First-principles data

[PBEsol on rescaled r2SCAN geometries] elemental silicon (Fd3̄m, cubic), decohesion at a (111) layer of interstitial hydrogen atoms, 1.95 H per nm² or 1 per 4 primitive cells of the plane, neutral cell, cut between atomic planes 2.36 Å apart (remark: not checked against measurements; may be of another magnetic state; may depend on the slab's thickness; less certain, as the guest may lift the face's reconstruction): segregation energy per H atom from the bulk to the relaxed fracture surface (negative for an embrittler) = -1.70 eV, change in relaxed work of separation ΔW_sep/W_sep,0 relative to the pure crystal = -18.8 %, relaxed work of separation W_sep (both surfaces combined) = 2.30 J m⁻²
[LDA on r2SCAN+rVV10 geometries] t-ZrO₂ (100) slab in vacuum (P42/nmc, 8 cation layers), indexed on a 3.6 × 3.6 × 5.2 Å cell, in-plane lattice relaxed, with areas as cut, bare (remark: not checked against measurements; the film left that phase as it relaxed, and what it became depends on the search): surface excess energy per unit area relative to the parent crystal, averaged over both sides = 1.054 J m⁻², energy with respect to the bulk monoclinic (P21/c) phase = 362.3 meV per cation, absolute electrostatic potential energy difference between the vacuum regions on either side of the slab = 0.00 eV
[transition-state theory on r2SCAN+rVV10] a-HfO₂ (6.7 OH/nm²), reaction Hf(NMe2)4 → HfC8H24N4(H)* (in which the surface's O-H bond parts, with what it took from the surface in brackets; Hf(NMe2)4 = tetrakis(dimethylamido)hafnium) at a full inhibitor layer of hexafluoroacetylacetone (enol) (bound by Hhfac + OH* → C5HO2F6* + H2O; 2.5 per nm²), 1.19 nm² cell, gas at 10 Pa (remark: not checked against measurements; an unconfirmed saddle; one patch of a glass that a learned potential made; with estimated vibrations): Arrhenius Ea of the reaction from the adsorbed state at 250 °C = 0.66 eV, log₁₀ of the Arrhenius prefactor for the surface reaction starting from the adsorbed state, in s⁻¹, at 250 °C = 8.7, decadic logarithm of the rate coefficient in s⁻¹ for reaction out of the adsorbed state at 250 °C = 2.3, log10(forward TOF / s⁻¹) at 250 °C, without the back reaction = -7.2
[transition-state theory on r2SCAN+rVV10] a-Si₃N₄ with 4.3 NH₂/nm² and 4.3 NH/nm², reaction N-H* + Hf(NO3)4 → N-Hf(NO3)3* + HNO3 at a full inhibitor layer of acetic acid (bound by AcOH + NH2* → C2H3O2* + NH3; 4.3 per nm²), less one molecule per cell,, 1.16 nm² cell, gas at 10 Pa (remark: not checked against measurements; its edge-sharing tetrahedra may be unusually reactive; one patch of a glass that a learned potential made; the slab has a lower form; with estimated vibrations): Arrhenius Ea of the reaction from the adsorbed state at 250 °C = 1.31 eV, log₁₀ of the Arrhenius prefactor for the surface reaction starting from the adsorbed state, in s⁻¹, at 250 °C = 13.1, decadic logarithm of the rate coefficient in s⁻¹ for reaction out of the adsorbed state at 250 °C = 0.5, log10 of the rate constant of the reverse reaction in s⁻¹ at 250 °C = 5.6, Ea for desorption of the gaseous product (Arrhenius, 250 °C) = 0.56 eV, log10 of the frequency factor for desorption of the gaseous product in s⁻¹ at 250 °C = 16.9
[PBE0-D3(BJ)//ωB97X-D3(BJ)] gas-phase dissociative electron attachment e⁻ + Ta(NtBu)(NEt2) → Ta(NtBu) + NEt2⁻ (remark: not checked against measurements): Eth (thermochemical, 0 K) = 3.11 eV
[ωB97X-D3(BJ)] the reactant complex of the gas-phase protolysis TiI4 + CH3OH → Ti(CH3O)I3 + HI, singlet: r_Ti–I (bond cleaved in the reaction) = 2.58 angstrom, MBO(Ti–I) for the bond broken during the reaction = 1.12, r_H–O (bond cleaved in the reaction) = 0.97 angstrom, MBO(H–O) for the bond broken during the reaction = 0.92, Ti–O distance (bond formed in the reaction) = 2.20 angstrom, MBO(Ti–O) for the bond formed during the reaction = 0.33
[RPBE//rev-vdW-DF2] Al/Ir-terminated IrAl(110) with adsorbed Ir(CH₃)F₅ (remark: the same calculation in rev-vdW-DF2 missed its lab check): formation energy ΔEf with respect to solid iridium and gaseous CH₄, HF and H₂ = 3.10 eV
[ωB97M-V//ωB97X-D3(BJ)] the gas-phase ion-pair formation e⁻ + SiFBr2 → SiFBr⁺ + Br⁻ + e⁻ (remark: not checked against measurements): Eth (thermochemical, 0 K) = 8.52 eV
[rev-vdW-DF2] the reaction Ti(N(CH3)2)3Cp(g) + 2 SiH2I2(g) → TiSi2(s) + CpH(g) + 3 CH3NCH2(g) + H2(g) + 4 HI(g) (remark: this method missed its lab check, putting depositions too far uphill): ZPE-uncorrected reaction energy (electronic energies only) = 6.55 eV, reaction free energy at 200 °C with each gas at 1 bar = 1.90 eV, reaction free energy at 300 °C with each gas at 1 bar = 1.07 eV, reaction free energy at 400 °C with each gas at 1 bar = 0.24 eV
[r2SCAN-D4//ωB97X-D3(BJ)] gas-phase dissociative electron attachment e⁻ + V(O)Me → VMe + O⁻ (remark: not checked against measurements): Eth (thermochemical, 0 K) = 5.09 eV
[r2SCAN on HSE06 geometries] α-quartz silicon(IV) oxide (P3₂21, trigonal), As_{Si}–Oᵢ complex, charge 0, spin 1/2, about C1 symmetry, nucleus: O with 1 As at 1.72 Å, part of the defect and with the most spin (remark: in a test radical the isotropic part was over 25% off the all-electron value): isotropic ¹⁷O HFCC = -80.6 MHz, anisotropic part b of the ¹⁷O hyperfine interaction (A∥ = a_iso + 2b) = -125 MHz
[PBEsol on r2SCAN+rVV10 geometries] anatase TiO2 with 2 In for Ti and 2 Ta for Ti in 8 formula units, lowest arrangement found, stress-free, space group P-1, the ideal anatase cell's axes a ≤ b (remark: not checked against measurements): mean Born effective charge Z*aa of Ti = 6.33 e, mean titanium dynamical effective charge along the b axis = 6.17 e, average Born effective charge of Ti along the c axis = 4.96 e, mean Born effective charge Z*aa of In = 3.70 e, mean indium dynamical effective charge along the b axis = 3.89 e, average Born effective charge of In along the c axis = 3.93 e